DFT results

With PBEsol on r²SCAN+rVV10 geometries, we obtain for an antipolar Pbca HfO2 (010) slab in vacuum (6 cation layers) (indexed with a = 10.0 Å, b = 5.2 Å, c = 5.0 Å, clean slab biaxially strained by -3%) (remark: not checked against measurements) a surface formation energy (mean of both faces, relative to the equally strained crystal) of 1.94 J/m^2, an energy above the unstrained bulk P21/c phase of 596.1 meV per cation, an E_bulk(parent crystal, same strain) − E_bulk(monoclinic P21/c, unstrained) of 117.6 meV per cation and an absolute electrostatic potential energy difference between the vacuum regions on either side of the slab of 0.00 eV.
Calculations on a free-standing (111) slab of monoclinic (P21/c) ZrO2 with 5 cation layers (uncovered surfaces) with PBEsol on r²SCAN+rVV10 geometries (remark: not checked against measurements) yield a surface formation energy (mean of both faces) of 1.28 J/m^2, a relative energy ΔE referenced to monoclinic P21/c bulk of 395.6 meV per cation and an absolute electrostatic potential energy difference between the vacuum regions on either side of the slab of 0.00 eV.